Calculated properties

Within GGA-PBEsol, neutral antisite Zr on the Ti sublattice (site 2 of 2) in Hf3Zr3Ti2N8 in Cm, No. 8 (48 atoms per supercell) is found to have an electronic DOS in a window of about ±0.4 eV centered on the Fermi energy of 0.349 states/eV per atom.
Within rev-vdW-DF2, the (11-20) surface of Ba2SrCa in R3m (8.3 Å film) (remark: doubtful: the cells may differ in a second way, such as a distortion that only some of them made, so their differences needn't come from the stated change) is found to have an electronic DOS in a window of about ±0.2 eV centered on the Fermi energy of 1.415 states/eV per atom.
Within r²SCAN, a neutral vacancy on the Sc sublattice (site 4 of 5) in MgSc14Hf in P4/mmm, No. 123 (32 atoms per supercell) is found to have an average outward breathing displacement of the defect's nearest neighbours of 0.005 Å and a maximum host-atom displacement of 0.107 Å.
a MnFe4PtNi4(110) slab in P4mm, No. 99 (3.6-Å-thick slab) was studied in r²SCAN, where its surface energy γ equals 2.20 J m⁻².
a CaPdZn2Ge(100) slab in Imm2, No. 44 (8.3-Å-thick slab) was studied in GGA-PBEsol, where its surface energy γ equals 1.01 J m⁻².
Within HSEsol, a Te-for-S substitution (next to 2 Sn and 1 Ti) in a sheet of TiSn3S2Se6 (x_Te = 25%) (remark: doubtful) is found to have an EA of 5.61 eV.
a Sc3CuO(110) slab in Cmcm, No. 63 (12.5-Å-thick slab) was studied in r²SCAN, where its surface energy γ equals 1.47 J m⁻².
Br substituting for Cl (site 1 of 2) in Cs2NbOCl5 in I4mm (1 in 20) was studied in r²SCAN+rVV10, where its substitutional energy equals 0.42 eV.
Ti3AlGa in Cm, No. 8 was studied in PET-OMat-S (machine-learned potential), where its mixing enthalpy with respect to R-3m Ti3Al2 and R-3m Ti3Ga2 equals -1.663 meV atom⁻¹.
a SrGeV2O8(100) slab in C2/m, No. 12 (12.6-Å-thick slab) was studied in GGA-PBEsol, where its E_vac − E_VBM equals 6.41 eV.
A neutral Ti vacancy (site 2 of 2) in Ti3ZnO in Cmcm (30-atom cell) was studied in HSE, where its electronic DOS in a window of about ±0.4 eV centered on the Fermi energy equals 0.458 states/eV per atom.
a MnPtF6(10-10) slab in R-3, No. 148 (4.5-Å-thick slab) was studied in HSE (remark: not the ground state), where its EA equals 6.94 eV.
A Pb-for-Tl substitution in a sheet of CaTlI3 (substitution level 1/6) was studied in r²SCAN, where its total magnetic moment per cell equals 1 μB and its largest on-site spin moment equals 0.457 μB.
a UReB4(010) slab in Cmmm, No. 65 (13.9-Å-thick slab) was studied in SevenNet-0 (machine-learned potential), where its surface energy γ equals 1.98 J m⁻².
a Na2ZnPH(100) slab in P21/m, No. 11 (12.0-Å-thick slab) was studied in HSE, where its theoretical bandgap equals 1.61 eV.
Within sX-LDA, ScIn2AlN4 in R3m, No. 160 is found to have a theoretical direct band gap of 2.424 eV.
A Hg-for-In substitution (next to 4 P) in In3Ga3P2As4 in P3m1, No. 156 (substitution level 1/9) was studied in LDA (remark: doubtful: it includes the strain energy of another functional's geometry), where its substitutional energy equals 1.13 eV.
Within GGA-PBEsol, a Hf4AlP(100) slab in I422, No. 97 (13.1-Å-thick slab) is found to have a surface energy γ of 2.51 J m⁻².
The (10-10) surface of MnCuGa in P-62m (8.1 Å film) was studied in HSE, where its work function equals 4.26 eV.
Within HSE, a VPdS2(11-20) slab in P-6m2, No. 187 (4.6-Å-thick slab) is found to have an electronic DOS in a window of about ±0.2 eV centered on the Fermi energy of 0.429 states/eV per atom.
Within r²SCAN, neutral antisite Na on the Ir sublattice in NaIrS2 in R-3m, No. 166 (28 atoms per supercell) is found to have an average outward breathing displacement of the defect's nearest neighbours of 0.288 Å and a maximum host-atom displacement of 0.288 Å.
a TiRhCoSn(110) slab in F-43m, No. 216 (8.7-Å-thick slab) was studied in GGA-PBEsol (remark: not the ground state), where its mean nearest-neighbour distance equals 2.487 Å, its slab thickness d between the centres of the outermost atoms equals 7.022 Å and its shortest interatomic contact equals 2.352 Å.
Within LDA, Se substituting for P (next to 2 Al and 2 In) in In4Al2N3P3 in Cm (1 in 9) is found to have an electronic DOS in a window of about ±0.4 eV centered on the Fermi energy of 0.094 states/eV per atom.
Within vdW-DF3-opt1, Rb4Zn2PbSn in Amm2, No. 38 is found to have an electron effective mass of 0.23 m_e.
Within GGA-PBEsol, a Rh-for-Si substitution in chalcopyrite magnesium silicon phosphide (substitution level 1/10) is found to have a substitutional energy of 1.59 eV.
A Sn-for-C substitution (site 2 of 2) in 4H-silicon carbide (substitution level 1/36) was studied in HSE, where its theoretical max. energy gap near E_F equals 1.698 eV and its theoretical E_LUMO − E_HOMO equals 1.698 eV. Measurements on undoped SiC (4H, P63mc) find a band gap of 3.2 eV (300 K).
Within HSE, a N-for-O substitution (4-fold site) in potassium silver carbonate in Ibca, No. 73 (substitution level 1/12) is found to have a substitutional energy of 4.03 eV.
Li5AgV2S6Se2 in Cm, No. 8 was studied in r²SCAN, where its mean Ag–neighbor distance (4 nearest neighbors) equals 2.540 Å and its mean Li–neighbor distance (4 nearest neighbors) equals 2.474 Å.
S substituting for O in K3OBr in Pm-3m (25% S) was studied in WC, where its theoretical max. energy gap near E_F equals 1.205 eV and its theoretical E_LUMO − E_HOMO equals 1.205 eV.
AuAg4Al in Cmmm was studied in HSE03, where its electronic DOS in a window of about ±0.2 eV centered on the Fermi energy equals 0.242 states/eV per atom.
Within MACE-MPA-0 (machine-learned potential), neutral antisite Pb on the Cd sublattice in SrPbCdO2Cl2 in Cm, No. 8 (28-atom cell, μ_i = μ_i(pure element)) is found to have a formation energy of 0.53 eV.
Within GGA-PBEsol, a (100) film of CaRuP (about 12 Å thick (on the ordered crystal's own axes), with Sr for the outermost Ca) is found to have a mean nearest-neighbour distance of 2.530 Å, a z_max − z_min of the atomic positions of 11.06 Å and a nearest-neighbor distance between a substituted site and the rest of the film of 3.003 Å.